Simulation summary

According to r2SCAN, the 90° Shockley partial in ZnTe (F-43m) (Burgers vector 1/6⟨112⟩, line along ⟨110⟩, glide plane (111), core structure: glide set, unreconstructed, dipole array with cores 20 Å apart) (remark: not checked against measurements) has a shortest Zn-Te bond length at the Zn core of 2.53 Å and a maximum Zn–Te bond length at the Zn core of 2.82 Å.